{"formula": "trigonal Tl2IrNaH6", "sg": "P-3m1, no. 164", "xc": "r2SCAN + SOC", "r2SCAN gap with the coupling [eV]": 2.34}
{"formula": "Ag2(NO3)Cl", "sg": "Pnma", "xc": "r2SCAN + SOC", "r2SCAN gap with the coupling [eV]": 2.08}
{"formula": "Ag2TeS3", "sg": "Cc", "xc": "r2SCAN + SOC", "r2SCAN gap with the coupling [eV]": 1.52}
{"formula": "monoclinic MgCeNa2Te4", "sg": "P2/m, no. 10", "xc": "r2SCAN + SOC", "r2SCAN gap with the coupling [eV]": 0.48}